Simulation summary

ordered Mg0.75Cd0.25Te [P-43m, no. 215], vanadium at the Mg position, an ordered alloy
functional: HSE
remark: this method missed its lab check on levels
PL FWHM (300 K, electron capture, initial charge +1): 0.32 eV

ordered ZnSe0.25S0.75 [P-43m, no. 215], Mn_i center, an ordered alloy
functional: HSE
remark: a lower state may be missing; this method missed its lab check on levels
spectral width of the emission at room temperature (h⁺ capture, initial q = +1): 0.54 eV

ordered Mg0.5Zn0.5O [Pmc21, no. 26], Ce_Mg center, an ordered alloy
functional: DD-RSH-CAM
remark: not checked against measurements
spectral width of the emission at room temperature (h⁺ capture, initial q = +1): 0.78 eV

MgZn7Se8 [F-43m], interstitial Ti, an ordered alloy
functional: HSE
remark: a lower state may be missing; this method missed its lab check on levels
spectral width of the emission at room temperature (h⁺ capture, initial q = +1): 0.28 eV

zircon-type ZrSiO4, Ni_i center
functional: HSE
remark: a lower state may be missing; this method missed its lab check on levels
spectral width of the emission at room temperature (h⁺ capture, initial q = +1): 0.77 eV

zinc-blende ZnS [F-43m, no. 216], Fe_Zn center
functional: DD-RSH-CAM
remark: this method missed its lab check on levels
PL FWHM (300 K, electron capture, initial charge +1): 0.36 eV

calcium fluoride [Fm-3m, no. 225], As_F center
functional: DD-RSH-CAM
remark: a charge may not be stable
spectral width of the emission at room temperature (h⁺ capture, initial q = +2): 0.81 eV

cubic boron nitride, Nb_B center
functional: DD-RSH-CAM
spectral width of the emission at room temperature (h⁺ capture, initial q = 0): 0.58 eV

ferroelectric LiNbO3 [R3c], Ir on Li's site
functional: DD-RSH-CAM
PL FWHM (300 K, electron capture, initial charge +3): 0.69 eV